orthorhombic ordered Mg0.5Zn0.5O (#26), niobium replacing zinc, alloy with ordered site occupancies, growth conditions best suited to forming the defect, μ_Nb − μ_Nb(elemental) = -2.41 eV, μ_Zn − μ_Zn(elemental) = 0 eV by r2SCAN with HSE06 band edges (remark: the host itself is unstable; the chemical potentials are unsure; not checked against measurements) => defect formation energy at the valence band maximum (q = +1) -0.10 eV
tetragonal IrO2 (#136), tin impurity atoms dissolved, chemical potentials bounded by the elemental phases or spontaneous vacancy formation, competing compounds not considered by optB86b-vdW on r2SCAN geometries (remark: the same calculation in r2SCAN missed its lab check; this route is in doubt) => equilibrium activation energy for diffusion by the Ir vacancy mechanism, relative to its most stable site (Ir-rich limit) 7.62 eV, activation energy for Ir-vacancy-mediated diffusion at equilibrium under O-rich conditions, referenced to the most stable site 4.78 eV
BAs (F-43m), interstitial Cu at the coherent twin boundary on (111), a rotation twin, charge +1 by r2SCAN (VASP) => Bader charge on Cu at the most stable fault site 0.4 e, d_min(Cu–B) at the minimum-energy site in the fault 2.124 Å, Bader charge of Cu far from the fault 0.4 e, d_min(Cu–B) far from the fault 2.134 Å
melt-quenched amorphous InGaZnO4 (quench rate 270 K/ps), O atom (bonded to 1 Ga and 2 Zn; 3.95 Å from the defect) at interstitial H (charge +1; as a hydroxyl; nearest metals Zn at 2.3 Å, Zn at 2.5 Å, Ga at 2.7 Å, Ga at 3.0 Å and In at 3.0 Å) by r2SCAN (remark: such values missed their lab check; a learned potential made the glass) => ¹⁷O quadrupolar coupling constant C_Q 3.87 MHz, EFG tensor asymmetry 0.66
gaseous AsH2(NCO), name: (isocyanato)arsine by binary-encounter-Bethe (BEB) theory on G0W0 levels//ωB97X-D3(BJ) (remark: not checked against measurements) => electron energy at the peak of the ionisation cross section 77 eV
bare Au(111), ordered monolayer of the alcohol C8H18O (R-OH → RO* + ½ H2, R = octyl), 5.49 molecules per nm², 2 per cell by optB88-vdW on rev-vdW-DF2 geometries (remark: not checked against measurements; without the herringbone reconstruction) => reaction energy per molecule relative to the uncoated surface and gas-phase molecules (negative = favorable) -0.06 eV
Zr substituting for one Si atom at a depth of 3.8 Å in Co/Si-terminated CoSi2(110) by r2SCAN+rVV10 on rescaled rev-vdW-DF2 geometries (remark: the same calculation in rev-vdW-DF2 missed its lab check on pure metals) => reaction energy ΔE for host + Zr(s) → Zr-substituted host + Si(s) 0.68 eV
Si3N4(0001) (β phase) covered by NH2 at 6.0 per nm² and NH at 6.0 per nm², etch step (*N)2(*NH)SiF + HCl(g) → (*N)2SiClF···*NH2 (HCl adding across the Si-N back bond (to *NH)), 1.50 nm² slab cell by RPBE//r2SCAN+rVV10 (remark: not checked against measurements; a proton is already shared or passed in the adsorbed state) => energy of adsorption before the reaction step (negative if bound) -0.52 eV
α-cristobalite SiO2(101) surface with 4.9 single silanol groups per nm², band of the Si-O stretch of OH bonded to Si (mixed with the bend of OH bonded to Si; motion of the slab's own bonds; the lower in wavenumber of 2 such; 3 modes per cell) at the reacting site after the step O-MoOCl3* + H → O-MoOCl2* + HCl (earlier: MoOCl4 binds at O-H and loses Cl as HCl), 1.6 nm² per periodic cell by PBEsol (remark: not checked against measurements; the product may have lower forms) => IR band intensity per simulation cell (electric field along the surface normal) 21 km/mol
cubic CaF2 (#225), argon interstitial by r2SCAN => d_min(Ar–F), q = 0 2.51 Å
seventh transition state in the aqueous cleavage of the Si-N bond of Si(NH2)2F-N(SiH3)2 (a cluster model of silicon nitride) by water (helped by NH3), 3 further explicit waters, etchant at 1 mol/L, associative path; at this point: H transfer by B3LYP-D4/C-PCM => d(Si–N) for the bond to the leaving group 2.042 Å, imaginary frequency magnitude 1037 cm-1
aqueous-phase deprotonation step [Sn(C2H4NO2)(OH)3(H2O)] → [Sn(C2H4NO2)(OH)4]⁻ + H⁺, ligand, in any protonation state: glycinate by ωB97M-V/SMD//B3LYP-D4 with 12 explicit outer waters (remark: this method missed its lab check; the method's mean absolute error on like measurements is 1.6 log units) => −log₁₀ K_a (T = 25 °C) 3.9, standard free energy of reaction (ΔG°_r, 25 °C) 22.5 kJ/mol